Calculations on RhNi₂Ca₄C₅ in C2/m with r2SCAN (remark: metallic, and in good metals electrons carry most of the heat) yield a bulk over shear modulus of 2.85, a longitudinal sound speed of 5.80 km/s, a transverse sound speed of 2.84 km/s, a mean sound speed of 3.18 km/s, a Debye temperature of 376 K and a minimum lattice thermal conductivity of 1.0 W/(m K).